SrCaFeN2 in C2/m, -2.25% uniaxial strain along [100] by HSE06 => calculated band gap 2.04 eV
Au<sub>4</sub>In<sub>4</sub>Se<sub>7</sub>Te in No. 6 by r2SCAN => electron band mass 0.39 mₑ
AsBa<sub>2</sub>BiZn in No. 11, (010) biaxial strain, ε<sub>∥</sub> = -3%, ε<sub>⊥</sub> = 0 by r2SCAN => calculated minimum direct band gap 0.417 eV
GeIr<sub>2</sub>Zn in No. 225 by LDA => electronic DOS in a window of about ±0.2 eV centered on the Fermi energy 0.398 states/eV per atom, arithmetic mean of the Voigt and Reuss shear moduli 61.52 GPa, aggregate Young's modulus Y (VRH) 171.5 GPa, elastic modulus C<sub>11</sub> 315.5 GPa, elastic modulus C<sub>12</sub> 246.8 GPa, elastic modulus C<sub>44</sub> 90.87 GPa
ZnSiO3 in Amm2, on the lattice of ZnGeO3 by SevenNet-0 (machine-learned potential) => B<sub>0</sub> 52 GPa [expt.: unstrained ZnSiO3 (ilmenite): bulk modulus = 216 GPa (K' assumed 4, static compression XRD)]
CoGeMnRh in No. 216, -1% [111] uniaxial strain by AM05 => electronic DOS in a window of about ±0.2 eV centered on the Fermi energy 0.310 states/eV per atom, mean Fermi speed 5.363 10⁵ m/s, spin polarization ratio near the Fermi energy 69.69 %, largest local spin magnetic moment μ<sub>spin</sub> 3.243 μ_B
O<sub>6</sub>SnSr<sub>2</sub>Ti in No. 225 by r2SCAN (remark: doubtful) => m<sub>h</sub>* (harmonic average over directions) 1.124 mₑ
AuPd<sub>4</sub> in No. 166 by vdW-DF3-opt2 => calculated band gap 0.00 eV